Simulation summary

When YVFe11 in Imm2, no. 44 is calculated with r2SCAN+DMFT at 600 K with a fixed double counting, the relative change in ρ at one-tenth of the assumed scattering rate is 7 % and the paramagnetic-state electron thermal conductivity at 600 K from dynamical mean-field theory is 14.8 W m⁻¹ K⁻¹.

We ran r2SCAN+DMFT at 600 K with a fixed double counting on Ho2Mn2C3 in C2/m, no. 12 and found that its relative change in ρ at one-tenth of the assumed scattering rate is 76 %.

When Mn13Fe3 in Amm2, no. 38 is calculated with r2SCAN+DMFT at 600 K with a fixed double counting, the relative change in ρ at one-tenth of the assumed scattering rate is 4 %, the DMFT-calculated S²/ρ in the PM phase at 600 K is 0.1 μW/(cm K²) and the DMFT electronic thermal conductivity κe at 600 K is 13.3 W m⁻¹ K⁻¹.

When Mn3Ni9Ga4 in P4/mmm, no. 123 is calculated with r2SCAN+DMFT at 600 K with a fixed double counting, the relative change in ρ at one-tenth of the assumed scattering rate is 23 %, the DMFT-calculated S²/ρ in the PM phase at 600 K is 0.0 μW/(cm K²) and the paramagnetic-state electron thermal conductivity at 600 K from dynamical mean-field theory is 13.6 W m⁻¹ K⁻¹.